First-principles data

- orthorhombic CsPrCdTe3 [#63]: r²SCAN+rVV10 shear modulus 13 GPa, modulus of elasticity 31 GPa
- triclinic Ca2V2O7 [#2]: r²SCAN shear modulus 31 GPa, modulus of elasticity 80 GPa
- rhombohedral Li3Cd2In3 [#160]: r²SCAN shear modulus 10 GPa, modulus of elasticity 27 GPa
- cubic Ho3Cu3Sb4 [#220]: r²SCAN shear modulus 56 GPa, modulus of elasticity 138 GPa
- tetragonal Sr2AlO4 [#139]: r²SCAN shear modulus 64 GPa, modulus of elasticity 164 GPa
- tetragonal Ca5Si2Sb [#140]: PBEsol shear modulus 32 GPa, modulus of elasticity 77 GPa
- Pd4Au3 [Immm]: PBEsol shear modulus 42 GPa, modulus of elasticity 117 GPa
- Gd3As2Te [P-3m1]: r²SCAN shear modulus 47 GPa, modulus of elasticity 117 GPa
- Ni3RhGa4 [R3]: PBEsol shear modulus 55 GPa, modulus of elasticity 150 GPa
- hexagonal MoRu7 [#187]: r²SCAN shear modulus 197 GPa, modulus of elasticity 493 GPa
- rhombohedral Sn4SbTe3 [#166]: r²SCAN+rVV10 shear modulus 24 GPa, modulus of elasticity 61 GPa
- monoclinic Li5VSi2O8 [#4]: r²SCAN+U shear modulus 40 GPa, modulus of elasticity 103 GPa
- Sr2Ag [C2/m]: r²SCAN shear modulus 10 GPa, modulus of elasticity 25 GPa
- orthorhombic AuTlSb [#33]: r²SCAN shear modulus 17 GPa, modulus of elasticity 47 GPa
- cubic LiFe2 [#227]: r²SCAN shear modulus 46 GPa, modulus of elasticity 116 GPa
- tetragonal In2SbAs [#122]: r²SCAN+rVV10 shear modulus 25 GPa, modulus of elasticity 65 GPa
- Ta2Ga3Al3 [P-4m2]: r²SCAN shear modulus 108 GPa, modulus of elasticity 259 GPa
- tetragonal CaCdSe2 [#129]: r²SCAN+rVV10 shear modulus 34 GPa, modulus of elasticity 87 GPa
- rhombohedral Sc2PbS [#166]: r²SCAN shear modulus 27 GPa, modulus of elasticity 73 GPa
- Bi4Se2S [R-3m]: r²SCAN+D4 shear modulus 18 GPa, modulus of elasticity 45 GPa
- orthorhombic ScHf5Si4 [#38]: r²SCAN shear modulus 96 GPa, modulus of elasticity 234 GPa
- B2 WMo: r²SCAN shear modulus 145 GPa, modulus of elasticity 374 GPa
- tetragonal Pd2Ge [#139]: r²SCAN shear modulus 39 GPa, modulus of elasticity 109 GPa
- monoclinic Y4HfN5 [#12]: r²SCAN shear modulus 142 GPa, modulus of elasticity 339 GPa